DFT results

According to PET-OMat-S (machine-learned potential), In2GaP3 [Imm2] (-2.4% uniaxial strain along [001], other dimensions held) has an energy relative to the unstrained structure of 4.256 meV per atom and a σ (uniaxial, tension positive) of -2.341 GPa. According to DFT (LDA), AlB3N4 [Imm2] has a calculated band gap of 2.85 eV. At the HSE06@PBE level, CdZnSeTe [R3m] (-1.6% biaxial strain in the (0001) plane) shows a calculated band gap of 1.37 eV. At the DFT (LDA) level, MnNbAs2 [P-3m1] (+2% biaxial strain parallel to (0001)) shows a density of states within about 0.2 eV of the Fermi energy of 0.719 states/eV per atom, a Fermi-surface average of v_F of 2.965 10⁵ m/s, a spin polarisation in the vicinity of the Fermi level of -23.43 % and a maximum spin magnetic moment on a single atom of 2.171 μB. According to DFT-PBEsol, Ga3AsSb2 [I-4m2] (uniaxial [001] strain of +2.4%, laterally clamped) has an energy relative to the unstrained structure of 3.846 meV per atom and a σ (uniaxial, tension positive) of 2.061 GPa. According to DFT-PBEsol, RbMnSb [P4/nmm] (+1.5% biaxial strain parallel to (001)) has an out-of-plane strain ε_⊥ for the (001) orientation of -1.613 %. According to DFT-r2SCAN, BaSrTiPbO6 [Pmm2] (remark: doubtful) has a harmonic mean of the directional hole effective masses of 1.244 mₑ. According to DFT-r2SCAN, Ba3ZrSn2O9 [P-3m1] has a Voigt–Reuss–Hill shear modulus of 100.4 GPa, a VRH Young's modulus of 249.2 GPa, a stiffness matrix element C11 of 293.8 GPa, a stiffness matrix element C12 of 93.48 GPa and a stiffness matrix element C13 of 94.69 GPa.